formula	symmetry	system	functional	remark	result
beta-Si3N4	-	Ge atom occupying a Si lattice site next to a Ti atom occupying a Si lattice site (GeSi–TiSi)	HSE06	Ge_Si–Ti_Si(-3) has rearranged away from the named sites; some electrons of Ge_Si–Ti_Si(-3) may be the host's own; shallow levels aren't counted	lowest stable charge -3 e
RbSb2	C2/m, no. 12	O atom occupying a Sb lattice site (OSb), on the 4i (0.43, 0, 0.18) site	HSE06	further charges may be stable	transition level above valence band (+1/-1) 0.10 eV; transition level below conduction band (+1/-1) 0.79 eV